Simulation summary

* orthorhombic CuRu5W2 (space group Amm2): PET-OMAD-S (machine-learned potential) (remark: without LO-TO splitting) highest optical phonon frequency at Γ 271 cm^-1
* cubic Ca4FH7 (space group P-43m): PBEsol incompressibility 51 GPa
* rhombohedral AuNiO2 (space group R-3m): GAM N(E) within ~0.4 eV of EF 0.530 states/eV per atom, electron spin polarization in an energy window around EF 59.59 %, largest single-site spin moment (m_max) 0.820 μ_B
* RbNaLi2Se2 (space group P4mm), on the lattice of RbNaLi2S2: PBEsol+SOC calculated minimum direct energy gap 1.993 eV